| Crystal | Case | Functional | Remark | Principal ⁴³Ca hyperfine coupling smallest in magnitude [MHz] | ⁴³Ca hyperfine tensor eigenvalue of intermediate absolute value [MHz] | Ca-43 hyperfine principal value with the largest modulus [MHz] |
|---|---|---|---|---|---|---|
| aluminum nitride (AlN) | Ca–Zn complex (Ca_Al–Zn_Al), charge -1, spin 1/2, about Cs symmetry, nucleus: Ca with 5 N at 2.18 to 2.89 Å, part of the defect, 2.19 Å from the atom with the most spin | HSE06 hybrid DFT | the isotropic part lacks core polarization | -9.36 | -9.49 | -32.0 |
| baddeleyite (zirconia) | Ca dopant on a Zr site, charge -1, spin 1/2, about C1 symmetry, nucleus: Ca with 7 O at 2.21 to 2.42 Å, part of the defect, 2.28 Å from the atom with the most spin | HSE06 hybrid DFT | this charge is never the stable one; the isotropic part lacks core polarization | 2.46 | 2.74 | 2.88 |